First-principles data

Within SevenNet-0 (machine-learned potential), In6IrSi2O8 [Fm-3m] (-2.4% (001) biaxial strain) is found to have a volume per atom of 15 Å^3/atom. Within SevenNet-0+D3(BJ) (machine-learned potential), SnCsI2Br [Imma] (C2/m-type ordering) is found to have a volume per atom of 44 Å^3/atom. Within LDA, Sb [P4/mmm] is found to have a density of states within about 0.4 eV of the Fermi energy of 0.520 states/eV per atom. Within revPBE, Sn8CuPd [C222] is found to have a ΔEf of -0.1 eV per atom.